Calculated properties

Task: estimate the CCSD(T)//ωB97X-D3(BJ) result for the gas-phase dissociation IrCp(N2) → IrCp + N2 (remark: not checked against measurements).
Answer: bond dissociation energy at 0 K 1.46 eV

Q: What does rev-vdW-DF2 give for Co in place of one Ru atom 3.0 Å below the Ru(10-10) surface (remark: this method missed its lab check on pure metals; its moment differs between functionals, so its structure may too; a lower magnetic state may have been missed; reference state: its moment differs between functionals, so its structure may too; reference state: a lower magnetic state may have been missed)?
A: The segregation energy (from the like site 4.6 Å deep, negative if this site is favored) is 0.08 eV.

Q: What does harmonic transition-state theory on r2SCAN+rVV10//rev-vdW-DF2 give for the reaction Co(acac)2* + H* → Co(acac)* + Hacac* on Si-terminated CoSi2(111) precovered with 8.1 H per nm² (1.49 nm² cell, Hacac: acetylacetone (enol), acac: acetylacetonate) (remark: the same calculation in rev-vdW-DF2 missed its lab check on clean surfaces' barriers; the layer has a lower arrangement that the search missed; the barrier may be too high, as the path starts above the reactants' lowest state; DFT didn't follow the whole path; may be too fast, as any rise to the separated fragments isn't counted)?
A: The log10 of the forward rate constant in s⁻¹ (200 °C, per site at unit coverages) is 1.5, the log10 of the forward rate constant in s⁻¹ (300 °C, per site at unit coverages) is 3.8 and the log10 of the forward rate constant in s⁻¹ (400 °C, per site at unit coverages) is 5.4.

Task: estimate the RPBE//r2SCAN+rVV10 result for the ligand transfer Cl* + HI → I* + HCl, which hands I to a top Hf atom (originally bonded to 4 O and 3 Cl) on Cl-terminated (-111) surface of monoclinic HfO2 with 9.2 Cl atoms per nm² (A = 1.31 nm² per surface cell) (remark: r2SCAN+rVV10 missed its lab check on barriers; a lower path may exist; includes the strain of a crowded layer; the saddle may be that of another motion).
Answer: activation barrier (from the adsorbed state) 1.65 eV and transition-state energy (relative to the separated reactants) 1.73 eV

Task: estimate the LAK on r2SCAN geometries result for 3C-SiC (F-43m) with Be on 6.25% of the Si sites (3.0×10²¹ cm⁻³) (periodic array of neutral dopants, at the undoped r2SCAN lattice, site symmetry -43m, no spin-orbit coupling) (remark: not checked against measurements; another form is close in energy, and other methods may prefer it).
Answer: dopant scattering potential for holes (rms matrix element times cell volume, between states 1.02 Å⁻¹ apart and 0.17 eV from the band edge) 73 eV Å³

Task: estimate the optB88-vdW on rev-vdW-DF2 geometries result for an ordered monolayer of the thiol C12H26S (R-SH → RS* + ½ H2, R = dodecyl) on pristine (100) face of TiC (remark: not checked against measurements; a small difference, which magnifies errors).
Answer: reaction energy per added molecule (on going from 3.57 to 4.29 per nm², negative if favourable) -1.3 eV and reaction energy per added molecule (on going from 4.29 to 5.36 per nm², negative if favourable) -1.6 eV

Task: estimate the r2SCAN result for wurtzite AlN with 33.3% Y on the cation sublattice (+2% biaxially strained (0001) film, disorder represented by a single Al32Y16N48 SQS, concerted polarization flip through the flat-layered hexagonal structure) (remark: not checked against measurements).
Answer: switching barrier 239.4 meV per formula unit and energy of the reversed state relative to the start, with the dopants left in place 0.8 meV per formula unit

Task: estimate the r2SCAN result for a Zn atom (bonded to 4 O; 3.82 Å from the defect) at an O vacancy holding one H (charge -1; as H on metal; the missing O was bonded to 2 In, 1 Ga and 1 Zn; nearest metals Zn at 1.9 Å, In at 2.3 Å, In at 2.3 Å, Ga at 2.5 Å and In at 3.4 Å) in amorphous indium gallium zinc oxide with an atomic ratio of In:Ga:Zn = 1:2:1 (remark: such values missed their lab check; a learned potential made the glass; it may ionize in a larger cell; metals trap two of the electrons, and in HSE06 such forms are almost never as stable as charge +1).
Answer: quadrupole coupling C_Q of ⁶⁷Zn 16.2 MHz and field-gradient asymmetry η 0.67

Q: What does r2SCAN + harmonic transition-state theory give for a regular Hf-O bond near the interface of HfO2 on In-terminated InP(001) (3.0 Å into the amorphous HfO2 from interface 1, the upper cation-terminated (001) face of InP against HfO2, total charge 0, reaction: Hf-O + H2 → Hf-H + H-O) (remark: one path at one site in one model; the bonds that change differ from those named; only H's modes are counted, with one too many at the saddle; no tunnelling; not checked against measurements)?
A: The kinetic isotope effect on the forward rate, hydrogen over deuterium (at 125 °C) is 1.6, the kinetic isotope effect on the forward rate, hydrogen over deuterium (at 400 °C) is 1.4, the kinetic isotope effect on the reverse rate, hydrogen over deuterium (at 125 °C) is 2.1 and the kinetic isotope effect on the reverse rate, hydrogen over deuterium (at 400 °C) is 1.5.

Q: What does r2SCAN give for an O atom (bonded to 3 In and 1 Zn; to 2 In and 1 Zn without the defect; 2.62 Å from the defect) at an O vacancy with one H 2.9 Å away (charge -1; as H on metal; the missing O was bonded to 1 In, 1 Ga and 2 Zn; the metals nearest to the vacant site are Ga at 1.7 Å, In at 1.9 Å, Zn at 2.2 Å, Zn at 2.3 Å and In at 3.6 Å) in amorphous indium gallium zinc oxide with an atomic ratio of In:Ga:Zn = 3:2:1 (remark: not checked against measurements; a learned potential made the glass; it may ionize in a larger cell; metals trap two of the electrons, and in HSE06 such forms are almost never as stable as charge +1; without the cell's charged background, about 0.2 eV higher per unit of positive charge; with the core hole its sign may differ)?
A: The initial-state O 1s binding-energy shift (relative to its element's mean in the defect-free film) is -0.39 eV and the initial-state O 1s binding-energy shift (relative to the same atom without the defect) is -0.31 eV.

Task: estimate the HSE06 on r2SCAN geometries result for a Ga atom (bonded to 5 O; to 4 O without the defect; 3.58 Å from the defect) at an O vacancy (charge +2; the missing O was bonded to 1 Ga and 2 Zn; nearest metals Zn at 1.7 Å, Ga at 2.6 Å, Zn at 3.1 Å, Zn at 3.2 Å and Ga at 3.3 Å) in a-Ga-Zn-O (cation ratio Ga:Zn = 1:2) (remark: such values missed their lab check; a learned potential made the glass; the sign means little, as η is near 1).
Answer: quadrupole coupling C_Q of ⁷¹Ga 23.7 MHz

Q: What does G0W0@ωB97X-D3(BJ)//ωB97X-D3(BJ) give for gaseous ReOF2 (name: difluorooxorhenium) (remark: not checked against measurements)?
A: The binding energy of occupied level 13 (counted from the highest, with levels of like energy grouped) is 37.2 eV and the binding energy of occupied level 14 (counted from the highest, with levels of like energy grouped) is 38.5 eV.

Q: What does HSE06 on r2SCAN+rVV10 geometries give for perovskite BaZrO3:Zn (1 Zn_Ba per 8 f.u.) (P1 space group, no applied stress) (remark: not checked against measurements)?
A: The calculated band gap is 4.9 eV.

Q: What does LDA give for wurtzite AlN with 8.33% Fe on the cation sublattice (single-domain, fully relaxed Al44Fe4N48 supercell, one special quasi-random structure) (remark: not checked against measurements; the gap is narrow, which makes responses unsure)?
A: The piezoelectric constant e33 is 1.58 C/m², the piezoelectric constant e31 is -0.64 C/m², the piezoelectric constant e15 is -0.33 C/m² and the piezoelectric constant e31,f of a clamped film is -1.16 C/m².

Task: estimate the r2SCAN result for InAlP2 (P-4m2) with Ge on 3.12% of the P sites (6.8×10²⁰ cm⁻³) (ordered alloy, periodic array of neutral dopants, at the undoped r2SCAN lattice) (remark: not checked against measurements).
Answer: mean linear lattice strain if the cell were freed 0.160 %, lattice strain along c if the cell were freed 0.498 %, lattice strain perpendicular to c if the cell were freed -0.008 %, linear lattice strain per dopant density 2.36 Å³ and calculated change in the band gap from the dopants' lattice strain alone -0.009 eV

Q: What does r2SCAN ΔSCF give for an In atom (neighbours O at 2.07, 2.10, 2.12, 2.20, 2.21 and 2.44 Å; nearest metal Zn at 3.08 Å) in amorphous In-Zn oxide (In:Zn = 2:1) (defect-free, quenched sample 3) (remark: not checked against measurements; a learned potential made the glass)?
A: The core-level In 3d binding-energy shift (relative to its element's mean in the defect-free film) is -0.41 eV.

Q: What does harmonic transition-state theory on optB88-vdW//rev-vdW-DF2 give for Nb(CH3)3Cl2* dissociation into Nb(CH2)(CH3)2Cl2* and H* on Si-terminated NbSi2(10-12) with 7.8 preadsorbed Cl atoms per nm² (lateral cell area: 1.53 nm²) (remark: the same calculation in rev-vdW-DF2 missed its lab check on clean surfaces' barriers; the surface itself rearranges; an adsorbed state may be short-lived; the layer has a lower arrangement that the search missed; the layer rearranges into a higher form than its reference, and a lower one may exist; may be too fast, as any rise to the separated fragments isn't counted)?
A: The log10 of the forward rate constant in s⁻¹ (200 °C) is -12.9, the log10 of the forward rate constant in s⁻¹ (300 °C) is -9.3 and the log10 of the forward rate constant in s⁻¹ (400 °C) is -6.8.

Task: estimate the PBEsol result for randomly distributed substitutional Al on Zr sites in Zr3Al intermetallic (space group Pm-3m, No. 221) (5.8 defects per 100 lattice sites, i.e. 8% of the Zr sublattice).
Answer: shortest distance from Al to the nearest Al 2.93 Å, shortest distance from Al to the nearest Zr 2.88 Å and shortest distance from Zr to the nearest Zr 2.93 Å

Q: What does harmonic transition-state theory on r2SCAN+rVV10//rev-vdW-DF2 give for SiF3* dissociation to SiF2* + F* at the (100) surface of rhodium (remark: the same calculation in rev-vdW-DF2 missed its lab check on barriers)?
A: The log10 of the forward rate constant in s⁻¹ (200 °C) is 0.7, the log10 of the forward rate constant in s⁻¹ (300 °C) is 2.7, the log10 of the forward rate constant in s⁻¹ (400 °C) is 4.2 and the log10 of the backward rate constant in s⁻¹ (300 °C, per site at unit coverages) is 8.3.

Q: What does r2SCAN give for the 3C polytype of SiC (F-43m) with vanadium substituting for 6.25% of the silicon at a dopant density of 3.0×10²¹ cm⁻³ (non-SOC calculation, ordered array of charge-neutral dopants, undoped r2SCAN cell parameters, dopant point group -42m) (remark: not checked against measurements; another form is close in energy, and other methods may prefer it)?
A: The shift on doping of the lowest level into which the valence band edge splits (majority spin) is -0.250 eV, the spectral weight of the lowest level into which the valence band edge splits (majority spin) is 57 %, the shift on doping of the second-lowest level into which the valence band edge splits (majority spin) is -0.208 eV and the spectral weight of the second-lowest level into which the valence band edge splits (majority spin) is 30 %.

Q: What does rev-vdW-DF2 give for CO adsorbed on Si/Ti-terminated Ti5Si3(0001) (lateral cell area: 1.44 nm²) (remark: not checked against measurements; the surface itself rearranges; at best metastable in rev-vdW-DF2)?
A: The mean adsorption energy per adsorbate (negative if bound) (15.3 per nm²) is -0.90 eV.

Q: What does DD-PBE0 on HSE06 geometries give for Ti on Zr's site in monoclinic ZrO2 (space group P21/c) (charge -1, spin 1/2, about C1 symmetry)?
A: The net spin on all the O atoms is 0.08 electrons, the net spin on all the Ti atoms is 0.90 electrons and the net spin on all the Zr atoms is 0.03 electrons.

Q: What does r2SCAN with HSE06 band edges give for Te on As's site in Al8SbAs7 (space group F-43m) (an ordered alloy, on the 24g site with 4 Al neighbours at a mean 2.47 Å) (remark: a further charge may be stable; this method missed its lab check)?
A: The highest stable charge is 1 e and the lowest stable charge is 0.00 e.

Q: What does r2SCAN give for C_i in wurtzite ZnO (charge state +1, 1 unpaired electron) (remark: rough, as an atom is too loosely held to be harmonic)?
A: The on-site force constant of C (softest direction) is 4.1 eV/Å², the on-site force constant of C (intermediate direction) is 11.0 eV/Å² and the on-site force constant of C (stiffest direction) is 75.2 eV/Å².